Computed values

[DFT (PBEsol)] Li1 O1 Rb1 (Pnma): average electronic part of the relative permittivity = 3.241, direction-averaged n(0) = 1.800
[r2SCAN meta-GGA] Pt1 Ru2(010) surface (Immm), 9.6 Å thick film: D(E) averaged from about 0.2 eV below to about 0.2 eV above E_F = 1.156 states/eV per atom
[GFN1-xTB (tight binding)] Al2 As3 Ga2 Sb1 (Pmm2): atomic volume = 24 Å3/atom
[PET-MAD-S 1.6 (machine-learned potential)] ZnO (zinc(II) oxide), (10-10) face, 11.4 Å thick film: surface energy = 1.1 J/m2
[HSE06@PBE] orthorhombic germanium(II) sulfide (Pnma): computed band-gap energy = 1.7 eV [experiment: band gap = 1.6 eV]
[DFT (PBEsol)] MgCuAl2 (Cmcm), (001) surface, 14.1 Å film: WF = 4.3 eV
[HSE06 hybrid DFT] beta-trisilicon tetranitride (P63/m): computed largest spacing between adjacent energy levels near the Fermi level = 5.777 eV, computed energy gap between occupied and unoccupied states = 5.777 eV [experiment: Si3N4 (amorphous): band gap = 5.0 eV (298 K)]
[HSE06 hybrid DFT] Al1 As2 B3 P2 (R3m): computed min. direct gap = 2.301 eV
[SevenNet-l3i5 (machine-learned potential)] Co2 Mo1 Ta3 (Fmm2): atomic volume = 15 Å3/atom
[WC] Al2 Ga3 P5 (R3m): computed min. direct gap = 1.726 eV
[SCAN] SiC (carborundum) (P63/mmc), neutral Si_{C}, 36-atom host supercell, Si-rich regime (remark: doubtful: it includes the strain energy of another functional's geometry): defect formation enthalpy ΔH_f = 6.0 eV
[AM05] Pb2ZrTiO6 (Pmm2), neutral Zr-on-Pb antisite, 30-atom cell, from the pure elements (remark: doubtful: it includes the strain energy of another functional's geometry): defect formation enthalpy ΔH_f = -1.9 eV